{"formula": "AgK3S2", "sg": "R-3c", "xc": "r2SCAN+rVV10", "mean electron mass [m_e]": 0.45}